{"compound": "OPtSn", "space_group": "P-1", "method": "r2SCAN+rVV10", "average volume per atom [A^3/atom]": 15.3}
{"compound": "FeS", "space_group": "Cmc21", "method": "r2SCAN+rVV10", "maximum magnetic moment on an individual atom [Bohr magnetons]": 3.17, "magnetization [T]": 0.00, "energy by which FM order is favored over the best competing order [meV per magnetic atom]": -248, "measured": "FeS (hexagonal): ordered moment 4 μB (for Fe, neutron diffraction)"}
{"compound": "CuMnNdTe3", "space_group": "Cmcm", "method": "a study of an altermagnet's splitting in HSE06 (with r2SCAN's k-mesh correction)", "remark": "from a coarse k-mesh", "mean altermagnetic spin-splitting energy calculated with the HSE06 hybrid functional [eV]": 0.049}
{"compound": "AgCuFe2Te4", "space_group": "I-4", "system": "(100) surface", "method": "r2SCAN+rVV10", "surface formation energy [J/m2]": 0.47}
{"compound": "BHO2(010) slab", "space_group": "P212121", "method": "r2SCAN+rVV10", "surface formation energy [J/m2]": 0.50}
{"compound": "F18H3Li2NaTi3", "space_group": "P1", "method": "r2SCAN0", "calculated minimum direct energy gap [eV]": 7.99, "mass density [g cm⁻³]": 2.57, "E_hull (compound itself excluded from the hull) [meV/atom]": 43}
{"compound": "Cu2HfO4", "space_group": "I41/a", "method": "DFT (r2SCAN)", "magnetization M [μB per atom]": 0.00}
{"compound": "Ca2La2Cu3O8", "space_group": "I4/mmm", "method": "r2SCAN+U", "magnetization M [μB per atom]": 0.00}